| Compound | Case | Method | Electron affinity χ [eV] |
|---|---|---|---|
| ordered Hf<sub>0.5</sub>Zr<sub>0.5</sub>S<sub>2</sub> | neutral Zr monovacancy in a sheet, 24-atom cell | MS0 | 5.07 |